{"formula": "BeTe5Zn4", "sg": "I-4m2", "xc": "PET-OMAD-S (machine-learned potential)", "bulk modulus B_0 [GPa]": 50}
{"formula": "Bi2Sb2Se3Te3", "sg": "Cm", "xc": "RPBE+D3", "computed band gap E_g [eV]": 0.18}